crystal  symmetry  system  theory  result
monoclinic Gd2MoO6  -  -  hybrid DFT (HSE06)  Λ at κ_cum/κ_L = 0.5 (HSE06 phonon BTE, 300 K) 16.8 nm; 4-phonon scattering normalised by total scattering for heat-transporting modes at 300 K (phonon Boltzmann equation, HSE06 hybrid DFT) 6.0 %
Na2O3V  Pnma  -  Boltzmann equation in r²SCAN  off-diagonal share of the lattice thermal conductivity at 300 K from r2SCAN Boltzmann transport 18.66 %; mean relative phonon linewidth at 300 K (r2SCAN) 3.8 %
orthorhombic zinc tin nitride  Pna21  -  Boltzmann equation in r²SCAN  off-diagonal share of the lattice thermal conductivity at 300 K from r2SCAN Boltzmann transport 0.48 %; highest-to-lowest directional ratio of lattice thermal conductivity κ_l at 300 K obtained by solving the BTE with r2SCAN force constants 1.05; lattice thermal conductivity along the least conductive direction at 300 K (BTE, r2SCAN) 43.50 W/m·K; average phonon broadening relative to mode frequency at 300 K from the BTE with the r2SCAN functional 0.41 %; mean κ_lat at T = 300 K obtained by solving the phonon Boltzmann equation with r2SCAN force constants 44.24 W/m·K
LaYO2(O2)  Cm  -  an optimally tuned hybrid (PBE-based, with a spin-orbit correction)  calculated energy difference ΔE_g between the smallest direct and fundamental band gaps using the optimally tuned (OT) hybrid 0.03 eV
hexagonal GaMn3  -  (30-31) face  DFT (r2SCAN)  work function 4.28 eV
TlSn2Te3  Immm  -  r²SCAN+rVV10  crystal density 7.17 g/cm^3; formation energy ΔE_cp relative to the most competing phases 21 meV atom⁻¹; E_coh 3.08 eV per atom; DOS at the Fermi level 0.48 per eV per atom
LiNiPO4  Pnma  -  r²SCAN+U  rigidity modulus 68 GPa; modulus of elasticity 170 GPa
Ag2In2S3Se  C2  -  r²SCAN+rVV10  formation energy per atom -0.54 eV per atom
CaCu5-type lanthanum pentanickel  P6/mmm  (20-21) face  DFT (r2SCAN)  surface energy 1.85 J m⁻²
SrGeTeO6  P312  -  Boltzmann equation in r²SCAN  off-diagonal share of the lattice thermal conductivity at 300 K from r2SCAN Boltzmann transport 2.02 %; highest-to-lowest directional ratio of lattice thermal conductivity κ_l at 300 K obtained by solving the BTE with r2SCAN force constants 2.16; lattice thermal conductivity along the least conductive direction at 300 K (BTE, r2SCAN) 5.68 W/m·K; average phonon broadening relative to mode frequency at 300 K from the BTE with the r2SCAN functional 1.07 %; mean phonon thermal conductivity at 300 K calculated with the r2SCAN functional 10.1 W/m·K
lithium magnesium germanate  Pc  -  DFT (r2SCAN)  bulk modulus B 86 GPa
AgTa3O8  P21/c  -  DFT (r2SCAN)  formation energy per atom -2.73 eV per atom